First-principles data

substitutional As on Si sites at the (114)[1$\bar{1}$0] symmetric tilt grain boundary of C11b-WSi$_{2}$, Si substitutional site, 0.2 Å off the boundary plane, 1 solute/0.82 nm²; r2SCAN (remark: not checked against measurements); E$_{seg}$ relative to a substitutional site in bulk WSi$_{2}$ (negative if bound) -0.24 eV
NH$_{2}$/NH-terminated β-Si$_{3}$N$_{4}$(0001) (6.0 NH$_{2}$ nm⁻², 6.0 NH nm⁻²), band of the antisymmetric N-B stretch of BH2 bonded to B and N (2 modes per cell) at the reacting site after the step N-H* + B2H6 → N-B2H5* + H2, lateral cell size 1.5 nm²; r²SCAN+rVV10 (remark: the product may have lower forms); average interatomic distance in the bonds that stretch 1.549 Å; longitudinal interatomic force constant (Cartesian IFC) of the bond 12.9 eV/Å²; portion of the band attributable to the stated motion 38 %
InGaZnO$_{4}$ (amorphous, quench rate = 3 K/ps), O atom (bonded to 1 In, 2 Ga and 1 Zn; to 1 In, 1 Ga and 1 Zn without the defect; 3.62 Å from the defect) at an O vacancy holding one H (charge -1; as H on metal; the missing O was bonded to 1 In, 1 Ga and 2 Zn; nearest metals Zn at 1.3 Å, Ga at 1.9 Å, Zn at 1.9 Å, In at 2.6 Å and Ga at 3.2 Å); HSE06 on r²SCAN geometries (remark: such values missed their lab check; a learned potential made the glass; it may ionize in a larger cell; metals trap two of the electrons, and in HSE06 such forms are almost never as stable as charge +1); C_Q (e²qQ/h) of ¹⁷O -2.73 MHz
MoSe$_{2}$ (2H polytype, P63/mmc) containing 6.7×10²⁰ Ru atoms per cm³ on 4.17% of its Mo lattice sites, bulk layered, fixed cell of the undoped crystal (r2SCAN+rVV10), periodic neutral dopants, C2v site, SOC excluded; LAK on r²SCAN+rVV10 geometries (remark: not checked against measurements; another form is close in energy, and other methods may prefer it); computed centre of gravity of the lowest impurity band in the gap above the valence-band edge 0.42 eV; computed bottom of the lowest-lying impurity band within the bandgap, relative to the VBM 0.32 eV; computed top of the lowest impurity-derived gap band above E$_{v}$ 0.47 eV; occupation of the lowest dopant-induced band in the gap 100 %; share on Ru of the lowest impurity band in the gap 18 %; Ru neighbor projection of the lowest in-gap impurity band 11 %
Si vacancy with added 4 H near the interface of SiO2 on 4H-SiC(11-20), interface 1, 2.3 Å inside the 4H-SiC; HISS (remark: one site in one model; not checked against measurements); binding energy (positive if bound) relative to 4 free H atoms (Fermi level at the CBM of 4H-SiC) 13.81 eV
amorphous In-Ga-Zn oxide (In:Ga:Zn = 5:1:6), O atom (bonded to 4 In; to 3 In without the defect; 3.75 Å from the defect) at interstitial H (charge -1; as a hydroxyl; nearest metals In at 2.6 Å, In at 2.6 Å, In at 2.6 Å, Ga at 2.7 Å and Zn at 2.9 Å); LAK on r²SCAN geometries (remark: such values missed their lab check; a learned potential made the glass; it may ionize in a larger cell; metals trap two of the electrons, and in HSE06 such forms are almost never as stable as charge +1; includes a lasting rearrangement of the glass); C_Q (e²qQ/h) of ¹⁷O 2.58 MHz
GaAs (space group F$\bar{4}$3m, no. 216), Li_i at the core of the undissociated screw dislocation, Burgers vector 1/2⟨110⟩, line along ⟨110⟩, core structure: glide set, reconstructed with a double period, one defect per 16.0 Å of line; r2SCAN (remark: not checked against measurements); +1/0 charge-state transition energy at the dislocation core, referenced to the bulk valence band edge 0.32 eV; 0/-1 charge-state transition energy at the dislocation core, referenced to the bulk valence band edge 0.58 eV
diamond-cubic Ge (space group Fd$\bar{3}$m, no. 227), P–P complex (PGe–PGe), M$_{tot}$ = 1 μ_B at q = +1, M$_{tot}$ = 0 μ_B at q = 0; HISS (remark: the pair isn't bound at some charges; this method missed its lab check); ε(+/0) − E$_{v}$ 0.49 eV; E$_{c}$ − ε(+/0) 0.57 eV
a-LaAlO$_{3}$, reaction Al-O + NH3 → Al-NH2 + H-O of one molecule with one Al-O bond, at one 1.78 Å bond picked for a low transition state and for a low product, with the attacked Al bonded to 4 O, and the leaving O to 3 Al and 1 La at angles of 91°, 92° and 175° to the bond; r²SCAN+rVV10 (remark: this method missed its lab check on reaction energies; a learned potential made the glass; other bonds change too; the search is unsure in glasses with a metal); reaction energy ΔE referenced to the isolated molecule and the bare glass, negative if favorable -0.10 eV
fluorinated m-HfO$_{2}$(001) with 7.6 bridging F/nm², C atom (bonded to H, 2 C and Ru, and to Hf of the surface) of intact adsorbed Ru(EtCp)2, 0.95 nm⁻² coverage; r²SCAN on r²SCAN+rVV10 geometries (remark: one of several forms of this termination; the surface is metastable, as it has a lower form); ground-state partial charge on C from Bader analysis -0.32 e; Bader charge on core-ionised C, counting the hole's positive charge -1.29 e; adsorbate Bader electron gain in the core-hole state (overstates charge transfer) 0.10
solid Ni(C14H14) (C14H14 has SMILES C(=CCc1cc[cH-]c1)Cc1cc[cH-]c1), molecular solid, space group: P21/c, formula units per primitive cell: 8; r²SCAN-D4//rev-vdW-DF2 (remark: the same calculation in rev-vdW-DF2 missed its lab check on differences between like compounds); static sublimation energy without vibrational contributions 92.9 kJ mol⁻¹; ΔH$_{sub}$(298 K) estimated as ΔE$_{static}$ − 2RT 88.0 kJ mol⁻¹; static sublimation energy (D4 dispersion term only) 59.3 kJ mol⁻¹
a single Si adatom on Mo(100); r²SCAN+rVV10 (remark: this method missed its lab check on barriers; the slab's magnetism may be an artefact); adatom migration barrier for hopping in the most favorable direction 1.653 eV; adatom migration barrier for hopping in the second most favourable direction 1.992 eV; barrier for replacement of a surface-layer atom by the adatom (exchange process) 2.012 eV